a 4-atom W cluster on TiN(111), with a full layer of O in the places of the next N, lowest form found, unreacted with the surface
functional: DFT-PBEsol
remark: the same calculation in r2SCAN+rVV10 missed its lab check; an idealized termination
energy per atom to break the cluster up completely into isolated adatoms on the surface: 0.72 eV
energy per atom relative to the bulk metal: 3.38 eV
cohesive energy per atom of the adsorbed cluster, including its bonding to the surface, vs. free atoms (positive = bound): 5.76 eV

Al-doped Ge (Fd-3m, 6.8×10²⁰ cm⁻³, 1.56 at.% substitutional Al), periodic dopants in charge state q = 0, undoped lattice parameters from r2SCAN, w/o SOC, CB edge taken as E_c(L)
functional: LAK on r2SCAN geometries
remark: not checked against measurements
free holes per dopant: 1

gaseous tantalum pentabromide (TaBr5), Br atom (bonded to Ta; Br-Ta 2.48 Å; one of 2 alike), isolated molecule
functional: RPBE ΔSCF on r2SCAN+rVV10 geometries
remark: its lab check passed, but lacked some of these elements
Br 3d5/2 core ionization energy (vacuum-level reference, calibrated using one measured peak): 75.48 eV
ΔBE(Br 3d5/2) vs. Br bonded to H in HBr(g): -1.88 eV

dangling bond on an O atom bonded to three Hf, near the interface between amorphous HfO2 and 1L WS2, 1.9 Å deep in a-HfO2, measured from interface 1
functional: HSE06+D3(BJ)
remark: one site in one model
net spin moment, q = 0: 1 Bohr magnetons
nearest-neighbor distance of the O atom, to Hf, charge state 0: 2.394 Å
IAO atomic charge of O for the defect in charge state 0: -0.52 e
maximum on-site spin moment from Hirshfeld partitioning, on O, charge state 0: 0.87 Bohr magnetons